We ran PBEsol on rescaled r²SCAN geometries on a freestanding [001]-oriented nanowire, 0.57 nm in diameter, of NiSi (nickel monosilicide) [Pnma, no. 62] (wire stoichiometry Ni₆Si₆, 12 atoms in the 1D unit cell, temperature 300 K, axial current flow) (remark: not checked against measurements; partly reconstructed from the ideal cut; functionals differ widely on its moments; its moments gain little, and may vanish with more k-points) and found that its G_ball is 1.80 G₀, its Sharvin conductance per unit area is 0.546 ×10¹⁵ S/m², its ballistic conductance per unit area relative to bulk is 1.07 and its electrical conductivity normalized to the bulk value for the same constant relaxation time is 0.327.

When a free-standing 0.8 nm diameter [100] nanowire of WSi2 [I4/mmm] (12 atoms per repeat, as W4Si8, 300 K, current along the wire) is calculated with PBEsol on rescaled r²SCAN geometries (remark: not checked against measurements; very sensitive to the Fermi level), the G_ball is 2.45 G₀, the Sharvin conductance per unit area is 0.379 ×10¹⁵ S/m², the ballistic conductance per unit area relative to bulk is 2.79 and the electrical conductivity normalized to the bulk value for the same constant relaxation time is 1.15.